DFT results

r2SCAN with half a core hole predicts that an O atom (neighbours Ga at 1.80 Å (which has 4 O), Zn at 1.99 Å (4 O), In at 2.16 Å (6 O)) in amorphous InGaZnO4 (cooled at 3 K/ps) (defect-free, quenched sample 2, 1 eV broadening, energy scale calibrated to ZnO's measured peak) (remark: such values missed their lab check; a learned potential made the glass) has an onset of the O K-edge absorption (where the cross-section reaches 0.25 Mb) of 532.16 eV, a centroid of the O K-edge absorption (over 528 to 548 eV) of 538.80 eV, a peak energy of the O K-edge absorption (1st of 3 peaks) of 534.9 eV, a peak energy of the O K-edge absorption (2nd of 3 peaks) of 537.6 eV and a peak energy of the O K-edge absorption (3rd of 3 peaks) of 546.3 eV.

r2SCAN with half a core hole gives an O atom (neighbours Ga at 1.85 Å (which has 4 O), Zn at 2.09 Å (5 O), In at 2.11 Å (6 O), Ga at 2.32 Å (5 O)) in amorphous indium gallium zinc oxide with an atomic ratio of In:Ga:Zn = 4:2:3 (undefected host, quenched structure no. 1, broadening width 1 eV, energies corrected to reproduce the experimental peak in ZnO) (remark: such values missed their lab check; a learned potential made the glass) an onset of the O K-edge absorption (where the cross-section reaches 0.25 Mb) of 532.18 eV, a centroid of the O K-edge absorption (over 528 to 548 eV) of 538.84 eV, a peak energy of the O K-edge absorption (1st of 3 peaks) of 533.9 eV, a peak energy of the O K-edge absorption (2nd of 3 peaks) of 537.0 eV and a peak energy of the O K-edge absorption (3rd of 3 peaks) of 540.8 eV.

r2SCAN with a full core hole gives an O atom (neighbours Ga at 1.84 Å (which has 4 O), Ga at 1.86 Å (4 O), In at 2.16 Å (6 O)) in amorphous indium gallium zinc oxide with an atomic ratio of In:Ga:Zn = 1:3:2 (undefected host, quenched structure no. 4, broadening width 1 eV, energies corrected to reproduce the experimental peak in ZnO) (remark: such values missed their lab check; a learned potential made the glass) an onset of the O K-edge absorption (where the cross-section reaches 0.25 Mb) of 532.21 eV, a centroid of the O K-edge absorption (over 528 to 548 eV) of 539.04 eV, a peak energy of the O K-edge absorption (1st of 4 peaks) of 533.9 eV, a peak energy of the O K-edge absorption (2nd of 4 peaks) of 538.8 eV, a peak energy of the O K-edge absorption (3rd of 4 peaks) of 542.1 eV and a peak energy of the O K-edge absorption (4th of 4 peaks) of 547.0 eV.

LAK with a full core hole on r2SCAN geometries predicts that an O atom (neighbours In at 2.12 Å (which has 6 O), In at 2.19 Å (6 O), In at 2.20 Å (6 O)) in amorphous indium gallium zinc oxide with an atomic ratio of In:Ga:Zn = 10:1:1 (undefected host, quenched structure no. 1, broadening width 1 eV, energies corrected to reproduce the experimental peak in ZnO) (remark: such values missed their lab check; a learned potential made the glass) has an onset of the O K-edge absorption (where the cross-section reaches 0.25 Mb) of 531.13 eV, a centroid of the O K-edge absorption (over 528 to 548 eV) of 538.19 eV, a peak energy of the O K-edge absorption (1st of 3 peaks) of 533.2 eV, a peak energy of the O K-edge absorption (2nd of 3 peaks) of 537.0 eV and a peak energy of the O K-edge absorption (3rd of 3 peaks) of 540.4 eV.

r2SCAN with half a core hole predicts that an O atom (of a hydroxyl; neighbours Zn at 2.04 Å (which has 4 O), Zn at 2.05 Å (4 O), In at 2.24 Å (6 O); H at 0.970 Å; 0.97 Å from the defect) at interstitial H (charge +1; as a hydroxyl; nearest metals Zn at 2.5 Å, Zn at 2.5 Å, In at 2.8 Å, In at 2.9 Å and In at 3.1 Å) in indium zinc oxide (amorphous, 1 In per 1 Zn) (1 eV broadening applied, energy calibrant: measured ZnO peak) (remark: such values missed their lab check; a learned potential made the glass) has an onset of the O K-edge absorption (where the cross-section reaches 0.25 Mb) of 533.95 eV, a centroid of the O K-edge absorption (over 528 to 548 eV) of 540.06 eV, a peak energy of the O K-edge absorption (1st of 2 peaks) of 538.2 eV and a peak energy of the O K-edge absorption (2nd of 2 peaks) of 544.6 eV.

r2SCAN with half a core hole predicts that an O atom (neighbours In at 2.10 Å (which has 5 O), In at 2.20 Å (6 O), In at 2.24 Å (6 O), In at 2.27 Å (5 O)) in non-crystalline In₂O₃ (undefected host, quenched structure no. 2, broadening width 1 eV, energies corrected to reproduce the experimental peak in ZnO) (remark: such values missed their lab check; a learned potential made the glass) has an onset of the O K-edge absorption (where the cross-section reaches 0.25 Mb) of 531.70 eV, a centroid of the O K-edge absorption (over 528 to 548 eV) of 537.91 eV, a peak energy of the O K-edge absorption (1st of 2 peaks) of 533.9 eV and a peak energy of the O K-edge absorption (2nd of 2 peaks) of 538.8 eV.

r2SCAN with half a core hole predicts that an O atom (neighbours Ga at 1.85 Å (which has 4 O), Ga at 1.85 Å (4 O), Ga at 2.02 Å (5 O)) in non-crystalline Ga₂O₃ (undefected host, quenched structure no. 2, broadening width 1 eV, energies corrected to reproduce the experimental peak in ZnO) (remark: such values missed their lab check; a learned potential made the glass) has an onset of the O K-edge absorption (where the cross-section reaches 0.25 Mb) of 532.81 eV, a centroid of the O K-edge absorption (over 528 to 548 eV) of 539.28 eV, a peak energy of the O K-edge absorption (1st of 2 peaks) of 535.3 eV and a peak energy of the O K-edge absorption (2nd of 2 peaks) of 541.6 eV.

LAK with a full core hole on r2SCAN geometries gives a hydroxyl's O at interstitial H (charge +1) in amorphous indium gallium zinc oxide with an atomic ratio of In:Ga:Zn = 1:1:4 (remark: such values missed their lab check; a learned potential made the glass; some sites include a lasting rearrangement of the glass) an onset of the O K-edge absorption (where the cross-section reaches 0.25 Mb, with 1 eV broadening, calibrated to ZnO's measured peak, mean over the 3 sites where it's bonded to 3 Zn) of 533.72 eV, a centroid of the O K-edge absorption (over 528 to 548 eV, with 1 eV broadening, calibrated to ZnO's measured peak, mean over 15 sites) of 539.47 eV, a centroid of the O K-edge absorption (over 528 to 548 eV, with 1 eV broadening, calibrated to ZnO's measured peak, lowest of 15 sites) of 539.20 eV, a centroid of the O K-edge absorption (over 528 to 548 eV, with 1 eV broadening, calibrated to ZnO's measured peak, highest of 15 sites) of 539.86 eV, a scatter (1σ) of the centroid of the O K-edge absorption (over 15 sites) of 0.20 eV and a centroid of the O K-edge absorption (over 528 to 548 eV, with 1 eV broadening, calibrated to ZnO's measured peak, mean over the 3 sites where it's bonded to 1 Ga and 2 Zn) of 539.64 eV.